Calculated properties

Task: estimate the DFT (r2SCAN) result for tetragonal TiCoPtGa (space group I-4m2) (P = 4 GPa).
Answer: volume per atom 13.3 A^3/atom

Task: estimate the DFT (r2SCAN) result for orthorhombic Ca2NiPtGa (space group Imm2) (P = 6 GPa).
Answer: volume per atom 18.8 A^3/atom